Task: estimate the r2SCAN meta-GGA result for Rh3Cr (P63/mmc, hexagonal).
Answer: bulk modulus 233 GPa

Task: estimate the r2SCAN+rVV10 result for Cs3As6P (P41, tetragonal).
Answer: bulk modulus 13 GPa